Computed values

* K3NbO8 (space group I-42m), +1.2% (100) biaxial strain: GGA-PBEsol energy relative to the unstrained cell 0.633 meV/atom, mean in-plane stress, positive in tension 0.754 GPa
* GaAl4BN6 (space group Cm), at a pressure of 6 GPa: HSE06@PBE calculated smallest direct gap 4.971 eV
* GeSi2C2Sn (space group Cm), +1.5% uniaxial strain along [010]: GGA-PBEsol calculated band gap 0.00 eV
* Al2PSb (space group R3m), at 0.5 GPa: RPBE (remark: without LO-TO splitting) top optical phonon 402 cm⁻¹
* SiGe2C (space group P3m1): rev-vdW-DF2 energy of formation 0.56 eV per atom
* In8Se7S (space group P3m1): DFT-LDA energy of formation -0.51 eV per atom
* titanium disilicide (space group Immm): GGA-PBE (remark: doubtful: it includes the strain energy of another functional's geometry) energy relative to the Fddd structure 166.9 meV/atom
* PbCdH4 (space group P4/mmm), at a pressure of 6 GPa: r²SCAN calculated band gap 0.00 eV
* gallium(III) phosphide, +2% (110) biaxial strain, out-of-plane dimension fixed: DFT-LDA hole mass (harmonic mean over directions) 0.183 m_e, energy relative to the unstrained cell 10.47 meV/atom, mean in-plane stress, positive in tension 4.069 GPa [experiment: unstrained GaP (F-43m): hole mass 0.6 m_e (single value)]
* Ge4SnC3 (space group P3m1), +0.5% (0001) biaxial strain: rev-vdW-DF2 density of states within about 0.2 eV of the Fermi level 0.221 states/eV per atom
* SC16 aluminum arsenide: GFN1-xTB (tight binding) shear modulus (Hill average) 35.55 GPa, Young's modulus (Hill average) 90.64 GPa, elastic constant C11 115.5 GPa, elastic constant C12 42.86 GPa, elastic constant C44 35.05 GPa, Poisson's ratio (Hill average) 0.275 [experiment: AlAs (F-43m): shear modulus 42.4 GPa, Young's modulus 116 GPa; AlAs (zincblende, F-43m): Poisson's ratio 0.3]
* Mn4NiZn5 (space group Cmmm), +3% (001) biaxial strain, out-of-plane dimension fixed: GGA-PBEsol density of states within about 0.2 eV of the Fermi level 0.684 states/eV per atom, spin polarisation near the Fermi level -26.99 %, largest spin moment on one atom 2.994 μB, mean in-plane stress, positive in tension 5.900 GPa
* calcium titanium oxide (space group P4mm), in the PbTiO3 lattice: PBE+SOC (remark: doubtful) hole mass (harmonic mean over directions) 1.481 m_e
* HfCo6Ge4Si2 (space group P-6m2): vdW-DF-cx energy of formation -0.43 eV per atom
* CoOCl, ultrathin sheet: GGA-PBEsol work function 5.68 eV
* AlB3N2P2 (space group R3m), at 9 GPa: GGA-PBE mean electron mass 0.40 electron masses